1. RuY2Na (space group Fm-3m, cubic): r2SCAN+rVV10 mass density 5.61 g cm⁻³, energy above the lowest-energy combination of other phases 267 meV per atom, cohesive energy Ec 4.09 eV/atom, DOS at EF 0.88 per eV per atom
2. Sn-containing Si(001) at +4% strain in equilibrium with a reservoir of H at Δμ = −0.48 eV: r2SCAN surface energy γ 0.797 J m-2, surface-clearing potential -1.08 eV, average surface stress f 0.370 N/m, distance in chemical potential to a phase boundary 0.25 eV, segregation energy E_seg -0.186 eV
3. SrBaO2 (space group P4mm, tetragonal): r²SCAN mass density 5.51 g cm⁻³, energy above the lowest-energy combination of other phases 35 meV per atom, cohesive energy Ec 5.21 eV/atom
4. Mo2N3 (001) (space group C2/m, monoclinic): r²SCAN surface energy 2.41 J m-2